Ba7SrTi8O24 (space group I4mm) | r2SCAN shifted to the HSE06 gap | refractive index at long wavelengths: 2.23 | electronic permittivity: 4.96 | refractive index at 589 nm: 2.31 | birefringence at long wavelengths: 0.047 | birefringence at 589 nm: 0.069 | Abbe number: 20
SrPTe3 (space group P2_1/c) | r2SCAN+rVV10 shifted to the HSE06 gap | refractive index at long wavelengths: 2.96 | electronic permittivity: 8.78 | refractive index at 589 nm: 3.82 | birefringence at long wavelengths: 0.099 | birefringence at 589 nm: 0.349 | onset of direct absorption at 1 per μm: 1.98 eV
β-Cu5O2(SeO3)2Cl2 | r2SCAN shifted to the HSE06 gap | refractive index at long wavelengths: 2.04 | electronic permittivity: 4.16 | refractive index at 589 nm: 2.13 | birefringence at long wavelengths: 0.081 | birefringence at 589 nm: 0.113 | Abbe number: 13
RbNiVO4 (space group R-3) | r2SCAN+U shifted to the HSE06 gap | refractive index at long wavelengths: 1.90 | electronic permittivity: 3.61 | refractive index at 589 nm: 1.95 | birefringence at long wavelengths: 0.008 | birefringence at 589 nm: 0.003 | Abbe number: 23
NaU3O5S3 (space group P-62m) | r2SCAN shifted to the HSE06 gap | refractive index at long wavelengths: 2.66 | electronic permittivity: 7.07 | refractive index at 589 nm: 3.52 | birefringence at long wavelengths: 0.552 | birefringence at 589 nm: 1.618 | onset of direct absorption at 1 per μm: 2.04 eV
Ba2ZnF8 (space group C2/m) | r2SCAN shifted to the HSE06 gap | refractive index at long wavelengths: 1.88 | electronic permittivity: 3.55 | refractive index at 589 nm: 3.32 | birefringence at long wavelengths: 0.528 | birefringence at 589 nm: 3.007 | onset of direct absorption at 1 per μm: 1.99 eV
CaMoO4 (space group I41/amd) | r2SCAN shifted to the HSE06 gap | refractive index at long wavelengths: 1.93 | electronic permittivity: 3.71 | refractive index at 589 nm: 1.97 | birefringence at long wavelengths: 0.105 | birefringence at 589 nm: 0.113 | Abbe number: 32; vs experiment: CaMoO4 (powellite, I41/a): size of the birefringence 0.011 (at 589 nm); CaMoO4 (powellite, tetragonal, I41/a): refractive index 1.974 (at 589 nm)
Ca5ZnO6 (space group C2/m) | r2SCAN shifted to the HSE06 gap | refractive index at long wavelengths: 1.87 | electronic permittivity: 3.52 | refractive index at 589 nm: 1.91 | birefringence at long wavelengths: 0.002 | birefringence at 589 nm: 0.002 | Abbe number: 38